Computed values

orthorhombic AlZn₆Mn₂ [Fmmm, #69] / r2SCAN / Mn-site Vzz 2.53 ×10²¹ V/m² / electric field gradient asymmetry η at the manganese nucleus 0.24 / size of the Mn NMR quadrupolar coupling CQ 20.2 MHz / highest-frequency Mn NQR line 6.00 MHz / Al-site Vzz 1.81 ×10²¹ V/m² / electric field gradient asymmetry η at the aluminum nucleus 0.32
orthorhombic In₃AgPt₂YLa₂ [Amm2, #38] / r2SCAN / La-site Vzz -5.95 ×10²¹ V/m² / electric field gradient asymmetry η at the lanthanum nucleus 0.82 / size of the La NMR quadrupolar coupling CQ 29.7 MHz / highest-frequency La NQR line 5.90 MHz / Y-site Vzz 4.16 ×10²¹ V/m² / electric field gradient asymmetry η at the yttrium nucleus 0.46
hexagonal InY₂ [P6₃/mmc, #194] / r2SCAN / In-site Vzz 2.43 ×10²¹ V/m² / electric field gradient asymmetry η at the indium nucleus 0.00 / size of the In NMR quadrupolar coupling CQ 45.4 MHz / highest-frequency In NQR line 7.56 MHz
monoclinic InAg₂Mg₂ [C2/c, #15] / r2SCAN / Mg-site Vzz -0.13 ×10²¹ V/m² / electric field gradient asymmetry η at the magnesium nucleus 0.40 / size of the Mg NMR quadrupolar coupling CQ 0.622 MHz / highest-frequency Mg NQR line 0.181 MHz / Ag-site Vzz 3.40 ×10²¹ V/m² / electric field gradient asymmetry η at the silver nucleus 0.89
monoclinic SnGa₃Ag [P2₁/m, #11] / r2SCAN / Ag-site Vzz 2.63 ×10²¹ V/m² / electric field gradient asymmetry η at the silver nucleus 0.12 / Sn-site Vzz -2.31 ×10²¹ V/m² / electric field gradient asymmetry η at the tin nucleus 0.21
monoclinic Sn₂Ru₂Y₂C [C2/m, #12] / r2SCAN / Y-site Vzz 4.00 ×10²¹ V/m² / electric field gradient asymmetry η at the yttrium nucleus 0.10 / Ru-site Vzz 3.20 ×10²¹ V/m² / electric field gradient asymmetry η at the ruthenium nucleus 0.56 / size of the Ru NMR quadrupolar coupling CQ 35.6 MHz / highest-frequency Ru NQR line 10.1 MHz
tetragonal Sn₆Ir₄Sr [I4̄2m, #121] / r2SCAN / Sr-site Vzz 9.68 ×10²¹ V/m² / electric field gradient asymmetry η at the strontium nucleus 0.00 / size of the Sr NMR quadrupolar coupling CQ 71.4 MHz / highest-frequency Sr NQR line 11.9 MHz
rhombohedral Fe₃Nb₂Ge [R3̄m, #166] / r2SCAN / Ge-site Vzz -2.96 ×10²¹ V/m² / electric field gradient asymmetry η at the germanium nucleus 0.00 / size of the Ge NMR quadrupolar coupling CQ 14.0 MHz / highest-frequency Ge NQR line 2.33 MHz
monoclinic SrP₃N₆H [P2₁/c, #14] / r2SCAN / Sr-site Vzz 5.68 ×10²¹ V/m² / electric field gradient asymmetry η at the strontium nucleus 0.42 / size of the Sr NMR quadrupolar coupling CQ 41.9 MHz / highest-frequency Sr NQR line 6.88 MHz / H-site Vzz 3.12 ×10²¹ V/m² / electric field gradient asymmetry η at the hydrogen nucleus 0.18
Y12Fe2In3 [I4/mmm] / r2SCAN / Fe-site Vzz -3.28 ×10²¹ V/m² / electric field gradient asymmetry η at the iron nucleus 0.41
tetragonal CoCrV₄ [P4/mmm, #123] / r2SCAN / Cr-site Vzz 0.63 ×10²¹ V/m² / electric field gradient asymmetry η at the chromium nucleus 0.00 / size of the Cr NMR quadrupolar coupling CQ 2.29 MHz / highest-frequency Cr NQR line 1.15 MHz / Co-site Vzz -3.02 ×10²¹ V/m² / electric field gradient asymmetry η at the cobalt nucleus 0.00
orthorhombic Al₂Ga₂Zn₅ [Imma, #74] / r2SCAN / Al-site Vzz 1.10 ×10²¹ V/m² / electric field gradient asymmetry η at the aluminum nucleus 0.39 / size of the Al NMR quadrupolar coupling CQ 3.91 MHz / highest-frequency Al NQR line 1.14 MHz
rhombohedral Zr₄CaS₈ [R3̄m, #166] / r2SCAN / Ca-site Vzz -0.76 ×10²¹ V/m² / electric field gradient asymmetry η at the calcium nucleus 0.00 / size of the Ca NMR quadrupolar coupling CQ 0.753 MHz / highest-frequency Ca NQR line 0.161 MHz
monoclinic C₄H₈CuF₂N₂O₂ [P2₁/c, #14] / r2SCAN+rVV10 / F-site Vzz 7.49 ×10²¹ V/m² / electric field gradient asymmetry η at the fluorine nucleus 0.63
cubic AgZr₃O [Pm3̄m, #221] / r2SCAN / Zr-site Vzz -1.52 ×10²¹ V/m² / electric field gradient asymmetry η at the zirconium nucleus 0.00 / size of the Zr NMR quadrupolar coupling CQ 6.47 MHz / highest-frequency Zr NQR line 1.94 MHz / Ag-site Vzz 0.00 ×10²¹ V/m² / O-site Vzz 0.00 ×10²¹ V/m²
Ni3Sn-type La3Al [P63/mmc] / r2SCAN / La-site Vzz -7.40 ×10²¹ V/m² / electric field gradient asymmetry η at the lanthanum nucleus 0.93 / size of the La NMR quadrupolar coupling CQ 36.9 MHz / highest-frequency La NQR line 7.17 MHz / Al-site Vzz -0.68 ×10²¹ V/m² / electric field gradient asymmetry η at the aluminum nucleus 0.00
hexagonal Zn₃Pt₂Ba [P6/mmm, #191] / r2SCAN / Ba-site Vzz 31.1 ×10²¹ V/m² / electric field gradient asymmetry η at the barium nucleus 0.00 / size of the Ba NMR quadrupolar coupling CQ 178 MHz / highest-frequency Ba NQR line 88.9 MHz / Zn-site Vzz 9.73 ×10²¹ V/m² / electric field gradient asymmetry η at the zinc nucleus 0.34
hexagonal GaMg₇ [P6̄m2, #187] / r2SCAN / Ga-site Vzz 0.21 ×10²¹ V/m² / electric field gradient asymmetry η at the gallium nucleus 0.00 / size of the Ga NMR quadrupolar coupling CQ 0.885 MHz / highest-frequency Ga NQR line 0.442 MHz
Ag3Bi3MnSe8 [R-3m] / r2SCAN+rVV10 / Mn-site Vzz -0.38 ×10²¹ V/m² / electric field gradient asymmetry η at the manganese nucleus 0.00 / size of the Mn NMR quadrupolar coupling CQ 3.04 MHz / highest-frequency Mn NQR line 0.911 MHz
orthorhombic FeCrP [Pnma, #62] / r2SCAN / Cr-site Vzz -1.36 ×10²¹ V/m² / electric field gradient asymmetry η at the chromium nucleus 0.94 / size of the Cr NMR quadrupolar coupling CQ 4.92 MHz / highest-frequency Cr NQR line 2.80 MHz / Fe-site Vzz -0.99 ×10²¹ V/m² / electric field gradient asymmetry η at the iron nucleus 0.57
orthorhombic SnIn₂La₂ [Cmcm, #63] / r2SCAN / Sn-site Vzz -10.2 ×10²¹ V/m² / electric field gradient asymmetry η at the tin nucleus 0.13
V3Cr3Sn2 [R32] / r2SCAN / V-site Vzz -2.36 ×10²¹ V/m² / electric field gradient asymmetry η at the vanadium nucleus 0.37 / size of the V NMR quadrupolar coupling CQ 2.97 MHz / highest-frequency V NQR line 0.627 MHz / Cr-site Vzz -1.43 ×10²¹ V/m² / electric field gradient asymmetry η at the chromium nucleus 0.67
hexagonal Zn₃CuZr₂ [P6₃/mmc, #194] / r2SCAN / Zr-site Vzz 2.92 ×10²¹ V/m² / electric field gradient asymmetry η at the zirconium nucleus 0.00 / size of the Zr NMR quadrupolar coupling CQ 12.4 MHz / highest-frequency Zr NQR line 3.73 MHz / Cu-site Vzz 1.74 ×10²¹ V/m² / electric field gradient asymmetry η at the copper nucleus 0.00
rhombohedral C₁₂H₂₄B₂F₈GdNa₅O₂₁ [R32, #155] / r2SCAN+rVV10 / Gd-site Vzz -1.15 ×10²¹ V/m² / electric field gradient asymmetry η at the gadolinium nucleus 0.00 / size of the Gd NMR quadrupolar coupling CQ 35.4 MHz / highest-frequency Gd NQR line 17.7 MHz / B-site Vzz -0.188 ×10²¹ V/m² / electric field gradient asymmetry η at the boron nucleus 0.00